Computed values

## cubic yttrium oxide, complex of Ge at the Y position and Ca at the Y position (Ge_Y–Ca_Y), q = +1, S = 1/2, 6-fold and 6-fold coordinated Y sites with mean O–Y distances of 2.28 and 2.28 Å, approximate C1 symmetry
PBEsol on HSE06 geometries results
net spin magnetization summed over all Ca sites: 0.00 electrons
net spin magnetization summed over all Ge sites: 0.00 electrons
net spin magnetization summed over all O sites: 1.03 electrons
net spin magnetization summed over all Y sites: -0.02 electrons